Computed values

[ωB97X-D3(BJ)] gaseous CuCp(py)⁻, doublet, anion of: (cyclopentadienyl)(pyridine)copper: shortest Cu–C bond length (central atom to ligand) = 2.122 angstrom, maximum centre-to-ligand Cu–C distance = 2.879 angstrom, interatomic distance d(Cu-N) = 1.899 angstrom, Cnt–Cu–N angle (Cnt = cyclopentadienyl centroid) = 156 deg
[PBE0-D3(BJ)] gaseous CuCp(N2): smallest Cu-C interatomic distance, central atom to ligand = 2.170 angstrom, d_max(Cu-C), center to ligand = 2.173 angstrom, Cu-N bond length (central atom to ligand) = 1.784 angstrom, q(Cu) of the central atom, IAO = 0.90 e, Bader charge of the central Cu atom = 0.64 e
[ωB97X-D3(BJ)] gaseous CuCp2⁺, singlet, rearranged, cation of: bis(cyclopentadienyl)copper: shortest Cu–C distance = 2.129 angstrom
[ωB97X-D3(BJ)] gaseous CuCp(thf)⁺, doublet, cation of: (cyclopentadienyl)(tetrahydrofuran)copper: shortest Cu–C bond length (central atom to ligand) = 2.190 angstrom, maximum centre-to-ligand Cu–C distance = 2.262 angstrom, interatomic distance d(Cu-O) = 1.908 angstrom, Cnt–Cu–O angle (Cnt = cyclopentadienyl centroid) = 175 deg
[PBE0-D3(BJ)] gaseous CuCp(NMe3): smallest Cu-C interatomic distance, central atom to ligand = 2.186 angstrom, d_max(Cu-C), center to ligand = 2.208 angstrom, Cu-N bond length (central atom to ligand) = 1.961 angstrom, q(Cu) of the central atom, IAO = 0.76 e, Bader charge of the central Cu atom = 0.50 e
[ωB97X-D3(BJ)] gaseous CuCp(N2)⁻, doublet, anion of: (cyclopentadienyl)(dinitrogen)copper (remark: the ion is at best metastable): shortest Cu–C bond length (central atom to ligand) = 2.139 angstrom, maximum centre-to-ligand Cu–C distance = 2.885 angstrom, center-to-ligand Cu-N separation = 1.904 angstrom, Cnt–Cu–N angle (Cnt = cyclopentadienyl centroid) = 150 deg